Computed values

When TlAsO$_{3}$ (R$\bar{3}$) is calculated with HSE06, the calculated least direct gap is 3.48 eV, the calculated band gap with spin-orbit coupling is 2.93 eV and the calculated least direct gap with spin-orbit coupling is 3.32 eV. We ran r2SCAN on La$_{2}$MgAu$_{3}$Ga$_{4}$ (P$\bar{4}$m2) and found that its plasma frequency is 4.76 eV, its rms Fermi velocity is 6.48 ×10⁵ m/s, its resistivity times mean free path is 14.7 ×10⁻¹⁶ Ω m², its lowest plasma frequency is 3.99 eV, its highest plasma frequency is 5.11 eV and its resistivity times mean free path along best axis is 12.9 ×10⁻¹⁶ Ω m². When NaMgBr2Cl (Cmcm) is calculated with r2SCAN + spin-orbit coupling, the valence spin splitting is 0.00 meV, the valence spin splitting coefficient α is 0.00 eV Å, the conduction spin splitting is 0.00 meV and the conduction spin splitting coefficient α is 0.00 eV Å. When ordered Cs$_{0.5}$Rb$_{0.5}$AuO (Amm2) is calculated with r2SCAN+rVV10, the energy above hull is 72 meV/atom, the cohesive energy is 3.36 eV/atom, the density is 6.36 g/cm³ and the formation energy with spin-orbit coupling is -0.864 eV/atom.